First-principles data

Q: What does r²SCAN+DMFT at 600 K with a fixed double counting give for RbMnTe2 (No. 119)?
A: The paramagnet's power factor at 600 K by DMFT is 0.6 μW/(cm K²).

Q: What does r²SCAN+DMFT at 600 K with a fixed double counting give for L10 FeNi?
A: The paramagnet's power factor at 600 K by DMFT is 0.0 μW/(cm K²).

Task: estimate the r²SCAN+DMFT at 600 K with a fixed double counting result for Y166 (No. 191).
Answer: paramagnet's power factor at 600 K by DMFT 0.0 μW/(cm K²) and paramagnet's electronic thermal conductivity at 600 K by DMFT 6.7 W/(m K)

Q: What does r²SCAN+DMFT at 600 K with a fixed double counting give for MnFe5Al6 (No. 12) (double counting: fixed, bands: r2scan, kelvin: 600) (remark: with mostly assumed scattering)?
A: The paramagnet's power factor at 600 K by DMFT is 0.2 μW/(cm K²) and the paramagnet's electronic thermal conductivity at 600 K by DMFT is 21.2 W/(m K).

Q: What does r²SCAN+DMFT at 600 K with J = 1.6 eV and a fixed double counting give for Mn3CoSi4 (No. 146) (j: 1.6, double counting: fixed, bands: r2scan, kelvin: 600)?
A: The paramagnet's power factor at 600 K by DMFT is 0.1 μW/(cm K²).

Q: What does r²SCAN+DMFT at 600 K with U = 2 eV, J = 0.5 eV and a fixed double counting give for MnPt7 (No. 225) (u: 2.0, j: 0.5, double counting: fixed, bands: r2scan, kelvin: 600) (remark: with mostly assumed scattering)?
A: The paramagnet's power factor at 600 K by DMFT is 5.8 μW/(cm K²) and the paramagnet's electronic thermal conductivity at 600 K by DMFT is 67.9 W/(m K).

Task: estimate the r²SCAN+DMFT at 600 K with a fixed double counting result for RbMn2Te4 (No. 10) (remark: sensitive to the assumed scattering).
Answer: paramagnet's power factor at 600 K by DMFT 0.3 μW/(cm K²)

Q: What does r²SCAN+DMFT at 600 K with a fixed double counting give for Ti5VFe4 (No. 166) (double counting: fixed, bands: r2scan, kelvin: 600) (remark: with mostly assumed scattering)?
A: The paramagnet's power factor at 600 K by DMFT is 14.0 μW/(cm K²) and the electrons' thermal conductivity at 600 K by DMFT is 16.9 W/(m K).

Task: estimate the r²SCAN+DMFT at 600 K with a fixed double counting result for Fe2TiGa (No. 225) (remark: with mostly assumed scattering).
Answer: paramagnet's power factor at 600 K by DMFT 0.1 μW/(cm K²) and paramagnet's electronic thermal conductivity at 600 K by DMFT 15.4 W/(m K)

Q: What does r²SCAN+DMFT at 600 K with a fixed double counting give for Fe7Co2 (No. 164)?
A: The paramagnet's power factor at 600 K by DMFT is 0.0 μW/(cm K²).

Q: What does r²SCAN+DMFT at 600 K with U = 7.5 eV and a fixed double counting give for CsCr2Se4 (P2/m) (u: 7.5, double counting: fixed, bands: r2scan, kelvin: 600) (remark: sensitive to the assumed scattering)?
A: The paramagnet's power factor at 600 K by DMFT is 2.8 μW/(cm K²).

Q: What does r²SCAN+DMFT at 600 K with a fixed double counting give for Gd2Mn2C3 (C2/m) (remark: with mostly assumed scattering)?
A: The paramagnet's power factor at 600 K by DMFT is 0.1 μW/(cm K²) and the paramagnet's electronic thermal conductivity at 600 K by DMFT is 14.2 W/(m K).

Q: What does r²SCAN+DMFT at 600 K with a fixed double counting give for TaMn3Ni12 (No. 229) (double counting: fixed, bands: r2scan, kelvin: 600) (remark: sensitive to the assumed scattering)?
A: The paramagnet's power factor at 600 K by DMFT is 7.9 μW/(cm K²).

Q: What does r²SCAN+DMFT at 600 K with a fixed double counting give for MnPd7 (No. 225) (remark: with mostly assumed scattering)?
A: The paramagnet's power factor at 600 K by DMFT is 38.0 μW/(cm K²) and the paramagnet's electronic thermal conductivity at 600 K by DMFT is 68.2 W/(m K).